DFT results

non-crystalline Al₂O₃ with 7.2 surface OH groups per square nanometer, trimethylaluminium adsorbed on a full inhibitor layer of bis(dimethylamino)dimethylsilane (bound by SiMe2(NMe2)2 + H* → SiC4H12N* + C2H7N; 1.8 per nm²), supercell area of 1.11 nm² | transition-state theory on rev-vdW-DF2//r2SCAN+rVV10 (remark: not checked against measurements; one patch of a glass that a learned potential made; the slab has a lower form; with estimated vibrations) | activation energy of non-dissociative desorption at 250 °C (Arrhenius): 1.44 eV | common logarithm of k_des in s⁻¹ for the molecularly adsorbed species leaving intact at 150 °C: 2.6 | common logarithm of k_des in s⁻¹ for the molecularly adsorbed species leaving intact at 250 °C: 5.9 | common logarithm of k_des in s⁻¹ for the molecularly adsorbed species leaving intact at 350 °C: 8.2
RuCp2 adsorbed on bare Si(100), with buckled dimers (p(2×2)), coverage 0.85 per nm², intact | ωB97M-V//r2SCAN+rVV10 (remark: the same calculation in r2SCAN+rVV10 missed its lab check; partly dissociated, with a bond stretched by over 18%) | ΔE_ads (negative means binding): -2.22 eV
single-layer MoS₂ after substitution of 8.6 S/nm² by O, reaction S(surface) + 1/2 O2(g) → O(surface) + 1/2 S2(g), cell area 1.40 nm² | RPBE//r2SCAN+rVV10 (remark: not checked against measurements) | average reaction energy from zero to this coverage: -0.49 eV
the reaction ring-C6* → chain-C6* on Si-terminated IrSi(011) (axes b < a < c), chain-C6: a chain of bare carbon atoms, ring-C6: a ring of bare carbon atoms | RPBE//rev-vdW-DF2 (remark: not checked against measurements) | reaction energy with each species adsorbed separately: -0.59 eV
aluminum nitride (AlN) (P6₃mc), As_Al at the (112̄0) prismatic stacking fault, displacement vector 1/2[11̄01], charge state 0 | PBEsol on r2SCAN geometries (remark: not checked against measurements) | ΔE_seg (site adjacent to the fault plane, nearest position, negative = segregation favored): -0.957 eV
aqueous conversion of [ZrF(OH)(H2O)6]²⁺ (dodecahedral, singlet) to [ZrF(OH)(H2O)5]²⁺ (pentagonal bipyramidal, singlet), H₂O(l) used to balance the equation | PBE0-D3(BJ)/SMD//B3LYP-D4 with no outer waters (remark: not checked against measurements) | standard free energy change ΔG° at 25 °C: -15.5 kJ mol⁻¹
amorphous InGaZnO4, O atom (bonded to 1 In, 1 Ga and 1 Zn; 2.93 Å from the defect) at an O vacancy (charge 0; the missing O was bonded to 2 Ga and 1 Zn; nearest metals Ga at 1.6 Å, Ga at 1.6 Å, Zn at 2.0 Å, Zn at 3.8 Å and In at 3.8 Å) | r2SCAN (remark: such values missed their lab check; a learned potential made the glass) | ¹⁷O quadrupolar coupling constant C_Q: 5.68 MHz | η (EFG): 0.14
gas-phase reaction NiCl2(thf) → NiCl2 + THF, thf: tetrahydrofuran | ωB97M-V//PBE0-D3(BJ) (remark: this method missed its lab check) | bond-breaking enthalpy at 298 K: 100.7 kJ mol⁻¹ | reaction Gibbs energy, ΔrG, at T = 298 K and p = 1 bar: 60 kJ mol⁻¹ | reaction Gibbs energy, ΔrG, at T = 500 K and p = 1 bar: 31 kJ mol⁻¹ | reaction Gibbs energy, ΔrG, at T = 700 K and p = 1 bar: 2 kJ mol⁻¹